hexagonal boron nitride, substitutional carbon impurity at the nitrogen site complexed with a substitutional carbon impurity at the nitrogen site, at the measured lattice, charge -1, spin 1/2, about C2v symmetry, nucleus: B with 2 N at 1.45 to 1.46 Å and 1 C at 1.50 Å, 1.5 Å from the atom with the most spin, mean of 2 alike
functional: PBEsol on HSE06 geometries
a_iso(¹¹B): -5.96 MHz
A_dip(¹¹B) (A∥ = A_iso + 2A_dip): 3.13 MHz
C_Q(¹¹B): 3.88 MHz
Voronoi atomic spin population ρ: 0.056 electrons